Calculated properties

r²SCAN gives orthorhombic Fe14CoAl (space group No. 65) a net magnetic moment of 2.39 μB/atom. r²SCAN gives cubic Zr6Rh7Al16 (space group No. 225) a density of 6.11 g/cm³, an energy above competing phases of -16 meV/atom, a cohesive energy of 5.37 eV/atom and a states at Fermi level of 0.49 per eV per atom. r²SCAN predicts that orthorhombic ZnNi4O6 (space group No. 63) has a density of 6.55 g/cm³, an energy above competing phases of 80 meV/atom, a cohesive energy of 4.53 eV/atom and a states at Fermi level of 0.18 per eV per atom. r²SCAN gives As16S17 (space group P1) a density of 3.07 g/cm³, an energy above competing phases of 20 meV/atom and a cohesive energy of 3.06 eV/atom. r²SCAN gives the (311) surface of zinc-blende GaP (space group F-43m) (remark: may be polar) a surface energy of 1.14 J/m2. Experimentally, GaP (zinc-blende, F-43m) has a surface energy of 1.9 J/m² ((110) face). r²SCAN predicts that the (331) surface of In2Ru2O7 (space group Fd-3m) (remark: may be polar) has a surface energy of 1.47 J/m2. r²SCAN predicts that the (321) face of tetragonal Zr4TaAl3 (space group No. 140) has a work function of 3.95 eV. r²SCAN+U+rVV10 predicts that orthorhombic NH4CoPO4·6H2O (space group No. 31) has a computed band gap of 3.95 eV. r²SCAN predicts that the (201) surface of Ta3Ga2 (space group P4/mbm) has a surface energy of 2.48 J/m2. r²SCAN gives tetragonal MnCoGa (space group No. 107) a largest atomic moment of 3.54 μB, a magnetisation of 1.52 T, a size of the spin polarisation at Fermi level of 100 % and a lead of parallel spins over the best other order of 53 meV per magnetic atom. r²SCAN gives tetragonal Hf4NiSi (space group No. 124) (remark: the magnetic order is undecided) a net magnetic moment of 0.07 μB/atom. r²SCAN predicts that monoclinic Cs3FeO3 (space group No. 14) has a density of 5.02 g/cm³, an energy above competing phases of -2 meV/atom and a cohesive energy of 3.73 eV/atom.